Calculated properties

r²SCAN+rVV10 predicts that the reaction Hf-O + H2O → Hf-OH + H-O of one molecule with one Hf-O bond in Hf$_{2}$Si$_{2}$O$_{5}$N$_{2}$ (amorphous) (at one 2.02 Å bond picked for a low transition state, with the attacked Hf bonded to 3 O and 2 N, and the leaving O to 3 Hf at angles of 122° and 133° to the bond, at the transition state) (remark: a learned potential made the glass; other bonds change too; the attacked bond doesn't fully break) has a Bader atomic charge Q of the attacked hafnium centre of 2.54 e, a leaving O Bader charge of -1.31 e, a Bader charge of the molecule-derived O of -1.34 e and a partial charge (Bader) on the transferred H of 0.63 e.